Task: estimate the r²SCAN result for In3Se in R-3m, #166.
Answer: unit-cell parameter a 3.993 Å and cell length c 23.26 Å